Computed values

crystal; symmetry; case; expt.; theory; remark; result
L10 NiFe; P4/mmm; -; Fe0.5Ni0.5 (alloy, Fm-3m): ordered moment = 2.54 μB (single crystal, for Fe, 300 K, disordered, neutron scattering); WC; not the ground state; "density of states within about 0.4 eV of the Fermi level 1.244 states/eV per atom; largest spin moment on one atom 2.310 μB"
Pt7Pb; No. 225; under biaxial strain of +2% in the (110) plane, other dimensions fixed; -; PBEsol; -; "energy relative to the unstrained cell 19.00 meV/atom; mean in-plane stress, positive in tension 9.140 GPa"
LiSmAu2P2; P-3m1; -; -; BEEF-vdW; doubtful: it includes the strain energy of another functional's geometry; formation energy -0.63 eV per atom
HfZnGa; No. 194; -; -; PBEsol; -; bulk modulus 129 GPa
FeCoF6; No. 148; -; -; PBEsol; without LO-TO splitting; highest zone-center phonon 537 cm⁻¹
B2Cl3I3; No. 174; at 1 gigapascals; -; LDA; -; volume 28.2 Å³ per atom
Hf3TiN2; Amm2; -; -; HSEsol; -; density of states within about 0.2 eV of the Fermi level 0.312 states/eV per atom
Y2OsPt3Si4; No. 115; -; -; WC; -; density of states within about 0.2 eV of the Fermi level 0.324 states/eV per atom